At the PBE0-D3(BJ) level, the gas-phase reaction RuOF2 → RuOF + F (remark: not checked against measurements; a ground state's spin is unsure) shows a reaction enthalpy at 298 K of 409.0 kJ/mol and a reaction entropy at 298 K and 1 bar of 134 J/(mol K).

According to rev-vdW-DF2//r²SCAN+rVV10, HF on H-terminated Si(110), all top-layer Si dangling bonds capped by H (associative (non-dissociative) adsorption at 0.80 nm⁻²) (remark: not checked against measurements) has an adsorption energy (negative if bound) of -0.13 eV.